First-principles data

| formula | symmetry | system | functional | remark | result | observed |
|---|---|---|---|---|---|---|
| D022 VNi₃ | I4/mmm | uniaxial [001] strain of +1.6% | LAK | - | density of electronic states g(E) within roughly 0.2 eV on either side of the Fermi level 0.617 states/eV per atom; average band velocity magnitude at EF 2.961 10⁵ m/s | - |
| Ag2CdGeS4 | I-42m | - | DFT-HSE06 | - | calculated minimum direct energy gap 1.712 eV | Ag2CdGeS4 (orthorhombic, Pna2_1, Pna21): band gap 2.32 eV |
| trigonal BaMgCu₂V₂O₈ | P-3 | - | DFT-HSE06 | without LO-TO splitting | ω_max(Γ) 889 cm-1 | - |
| rhombohedral Ga₂ZnGeO₆ | R3 | - | optB86b-vdW | - | conduction-band effective mass 0.22 m_e | - |
| rhombohedral MgZrN₂ | R-3m | +2% equibiaxial strain in (0001), other strain components zero | DFT-PBEsol | - | calculated energy band gap 1.1 eV | - |
| tetragonal CuCd₂GaSe₄ | I-42m | - | PET-OMAD-S (machine-learned potential) | - | mean phonon thermal conductivity κph at a temperature of 300 K 4.339 W/m-K; κph(300 K) perpendicular to the c axis 4.444 W/m-K; lattice thermal conductivity κL along c at 300 K 4.129 W/m-K; mean phonon thermal conductivity κph at 300 K, excluding phonon-isotope scattering 4.385 W/m-K | - |
| tetragonal YCo₂Ag | P4/mmm | in the ScCo₂Ag lattice | r2SCAN+SOC | - | density of electronic states g(E) within roughly 0.2 eV on either side of the Fermi level 0.595 states/eV per atom; largest local magnetic moment (spin contribution) 1.130 Bohr magnetons; magnitude of the largest atomic orbital magnetic moment 0.069 Bohr magnetons | - |
| D022 vanadium trialuminide | I4/mmm | - | HSE03 | - | calculated energy band gap 0.0 eV | - |
| trigonal LaAgCdSb₂ | P3m1 | - | DFT-PBEsol | without LO-TO splitting | ω_max(Γ) 149 cm-1 | - |
| tetragonal Au₂CuAl | P4/mmm | - | DFT-HSE06 | doubtful: it includes the strain energy of another functional's geometry | formation enthalpy -0.3 eV per atom | - |
| orthorhombic K₃VS₂Se₂ | Cmm2 | - | DFT-HSE06 | doubtful: it includes the strain energy of another functional's geometry | formation enthalpy -1.2 eV per atom | - |
| In3Al2P5 | Imm2 | - | MVS | - | harmonic mean of the directional hole effective masses 0.339 m_e | - |
| tetragonal Tl₂SrSnTe₄ | I-42m | - | DFT-PBEsol | - | compression modulus 24 GPa | - |
| hexagonal Y₃IrNi₂Al₃ | P-62m | in the Y₃IrPd₂Al₃ lattice | DFT (LDA) | - | calculated energy band gap 0.0 eV | - |
| monoclinic LuAlTa₂O₈ | P2/m | in the ScAlTa₂O₈ lattice | TASK | - | calculated energy band gap 3.6 eV | - |
| orthorhombic zinc silicon nitride | - | applied [001]–[100] shear of +1.8% | DFT-HSE06 | - | calculated minimum direct energy gap 5.155 eV | - |
| AlB4N5 | I-4 | at 4 GPa | DFT-PBEsol | - | average volume per atom 7 Å³/atom | - |
| hexagonal KInO₂ | P6₃/mmc | +2% equibiaxial strain in (11-20), other strain components zero | DFT-PBEsol | - | lowest zone-centre optic mode frequency (negative when imaginary) 46.36 cm-1; average electronic part of the relative permittivity 4.001; direction-averaged n(0) 2.000 | - |
| BaPbGe2O6 | Fm-3m | - | DFT-PBEsol | - | polycrystalline P-wave velocity 6.208 km s⁻¹; aggregate shear-wave velocity VS 3.701 km s⁻¹; Debye temperature from elastic wave velocities 538.3 K | - |
| hexagonal KAgTe | P-6m2 | - | MN15-L | - | conduction-band effective mass 0.09 m_e | - |
| cubic Fe₃Ge | Pm-3m | - | DFT-HSE06 | without LO-TO splitting | ω_max(Γ) 296 cm-1 | - |
| orthorhombic AsPO₄ | Cmcm | - | DFT (LDA) | doubtful: it relaxed to a cell whose proportions differ from the given one's by over 8% | calculated energy band gap 3.9 eV | - |
| LuTeCl | P4/nmm | - | DFT-PBEsol | - | lowest zone-centre optic mode frequency (negative when imaginary) 62.69 cm-1 | - |
| orthorhombic Ca₄SbCl₅ | Immm | - | evGW@r2SCAN | - | calculated minimum direct energy gap 3.537 eV | - |